{"compound": "hydrogen interstitial near the interface between orthorhombic Hf₀.₅Zr₀.₅O₂(100) and amorphous Al₂O₃", "system": "d = 3.5 Å from interface 1 into a-Al₂O₃, bonding: 1 O (q = +1), 2 Al (q = -1)", "method": "hybrid DFT (HSE06)", "remark": "one site in one model; its depth differs with its charge; this method missed its lab check", "E_t − E_V (+1/-1, o-Hf₀.₅Zr₀.₅O₂) [eV]": 4.14, "ε(+1/-1) below the CBM of orthorhombic Hf₀.₅Zr₀.₅O₂ [eV]": 1.43, "(+1/-1) charge transition level above the VBM of amorphous Al₂O₃ [eV]": 3.68, "depth of the (+1/-1) defect level below the conduction band edge of amorphous Al₂O₃ [eV]": 1.76}
{"compound": "oxygen interstitial near the interface between orthorhombic Hf₀.₅Zr₀.₅O₂(100) and amorphous SiO₂", "system": "3.0 Å into the orthorhombic Hf0.5Zr0.5O2 from interface 2, bonded to 1 Hf + 2 Zr at charge +1, bonded to 1 Hf + 2 Zr at charge -2", "method": "TASK", "remark": "one site in one model; includes a wider rearrangement of the stack; the defect moves or rebonds away from this site; its depth differs with its charge; the same calculation in HSE06 missed its lab check", "E_t − E_V (+1/0, o-Hf₀.₅Zr₀.₅O₂) [eV]": 1.16}